Q: What does PBE give for the (110) surface of ZrTi3VN5 in I4mm (4.3 Å film)?
A: The N(E) within ~0.2 eV of EF is 0.621 states/eV per atom, the degree of spin polarisation around EF is 12.94 % and the largest local spin magnetic moment μ_spin is 0.381 Bohr magnetons.

Q: What does LDA (VWN) give for a Fe-for-Pt substitution (site 1 of 5) in Pt5S7Se3 in P3m1 (Fe doping level: 20%)?
A: The N(E) within ~0.4 eV of EF is 0.362 states/eV per atom, the degree of spin polarisation around EF is -40.43 %, the total magnetic moment per cell is 1.408 Bohr magnetons and the largest local spin magnetic moment μ_spin is 1.363 Bohr magnetons.

Task: estimate the PET-OMat-S (machine-learned potential) result for a Nb-for-Ta substitution (site 2 of 2) in TiTa3C4 in Pmmm (1/12 substitution).
Answer: substitutional energy 0.2 eV

Task: estimate the PBE+D3(BJ) result for Nb2W2Se5Te3 in P3m1 (remark: doubtful).
Answer: N(E) within ~0.4 eV of EF 0.435 states/eV per atom

Q: What does PBEsol give for Li2Sn5 in P4/mbm?
A: The formation energy from the elements is -0.2 eV atom⁻¹.

Q: What does LDA give for ScInN2 in Pmn21?
A: The theoretical maximum bandgap in the neighbourhood of the Fermi energy is 1.523 eV and the theoretical HOMO-LUMO gap is 1.523 eV.

Q: What does r2SCAN give for a Sn-for-As substitution (next to 1 Al and 3 In) in InAlAs2 in R3m (Sn doping level: 7.14%)?
A: The unit-cell edge length a is 4.167 Å, the cell parameter along the c axis is 20.74 Å, the mean dopant-site bond length (CN = 4) is 2.688 Å and the change in average atomic volume is 1.708 %.

Task: estimate the HSE03 result for a (10-10) film of InGaAlAs3 (about 7 Å thick (on the ordered crystal's own axes), with P for the outermost As).
Answer: theoretical min. direct gap 1.765 eV

Task: estimate the RPBE result for NaLaO2 in I41/amd.
Answer: B0 78 GPa

Q: What does PBEsol give for Y4Hf3SnO14 in R-3m?
A: The electron band mass is 0.68 m_0.

Q: What does LDA give for the (11-20) surface of MgSnSTe in R3m (6.1 Å film)?
A: The ionization energy is 5.1 eV.

Q: What does r2SCAN give for beta-Nb2N in P-31m?
A: The N(E) within ~0.4 eV of EF is 0.381 states/eV per atom.

Q: What does PBEsol give for La2Mg5Cd3 in C222?
A: The mean bond length at the Mg site for 5-fold coordination is 2.881 Å.

Q: What does rev-vdW-DF2 give for a 2D sheet of PbSnO2Cl2 in Pc (2-layer-thick film)?
A: The ionization energy is 7.2 eV.

Q: What does PET-MAD-S 1.6 (machine-learned potential) give for In2GaAl2As5 in Cm (remark: without LO-TO splitting)?
A: The highest-frequency Γ mode without LO–TO splitting is 353 cm^-1.

Q: What does PBE give for the neutral Se vacancy in wurtzite ZnSe in P63mc (biaxial ε∥ = +2% on (0001), 36 atoms/cell)?
A: The mean outward relaxation of the nearest neighbours around the defect is -0.076 Å and the maximum change in position of a host atom is 0.835 Å.

Task: estimate the MACE-MPA-0+D3(BJ) (machine-learned potential) result for the neutral Se vacancy (site 1 of 2) in Mo2SSe2Te in P3m1 (+1.6% biaxial (0001) strain, 24-atom supercell, elemental reference states).
Answer: E_form 3.1 eV

Q: What does HSE06@PBE give for a sheet of CdI2-type MgI2 in P-3m1 (1 layer)?
A: The theoretical electronic band gap is 4.6 eV.

Task: estimate the r2SCAN result for the (11-20) surface of YAlN2 in R3m (6.8 Å film) (remark: doubtful: it includes the strain energy of another functional's geometry).
Answer: surface energy γ 0.9 J/m2

Q: What does PBE+D3(BJ) give for the neutral Sb vacancy (site 2 of 3) in BiSb3SeTe5 in Cm (30-atom cell, chemical potentials of the pure elements)?
A: The E_form is 2.0 eV.

Q: What does PBE give for Ti3MoN2 in Imm2?
A: The volume is 13 Å³/atom.

Task: estimate the PET-OMat-S (machine-learned potential) result for a (10-10) slab of hcp La in P63/mmc (t_film = 9.5 Å).
Answer: surface energy γ 0.6 J/m2

Task: estimate the PBE+D3(BJ) result for a 2D sheet of GeP in C2/m (2-layer-thick film).
Answer: cleavage energy Ecl 0.5 J/m2

Task: estimate the r2SCAN result for a (010) film of Cu2Al3 (about 9 Å thick ({331} on the underlying cubic axes), with In for the outermost Al).
Answer: N(E) within ~0.2 eV of EF 0.330 states/eV per atom

Task: estimate the PBEsol result for the neutral As vacancy (site 2 of 5) in In8P3As5 in Pm (32-atom cell, chemical potentials of the pure elements).
Answer: E_form 2.3 eV

When CdGeP2 (I-42d) is measured, the formation enthalpy is -97.2 kJ/mol, or -0.252 eV/atom.
Q: What does PBE give for chalcopyrite CdGeP2?
A: The formation energy from the elements is -0.1 eV atom⁻¹.

Q: What does PBEsol give for ZrNbC2 in R-3m?
A: The formation energy from the elements is -0.8 eV atom⁻¹.

Task: estimate the PBEsol result for a (100) slab of TiMoGe2Si2 in C2 (t_film = 4.2 Å).
Answer: mean nearest-neighbour (NN) spacing 2.557 Å, film thickness t from the outermost nuclear positions 3.068 Å and shortest interatomic contact 2.534 Å

Task: estimate the GLLB-SC result for BeCdZnSe3 in P3m1.
Answer: theoretical electronic band gap 2.1 eV

When Si3N4 (amorphous) is measured, the electron affinity is 2 eV.
Task: estimate the PBE+D3 result for a (0001) slab of beta-Si3N4 (t_film = 4.4 Å).
Answer: electron affinity (EA) 4.5 eV

Task: estimate the PET-MAD-S 1.6 (machine-learned potential) result for Al3Ga3AsP5 in Cm.
Answer: volume 21 Å³/atom

Q: What does SevenNet-l3i5 (machine-learned potential) give for a (11-20) slab of ScAlO3 in R-3 (t_film = 7.5 Å)?
A: The surface energy γ is 1.4 J/m2.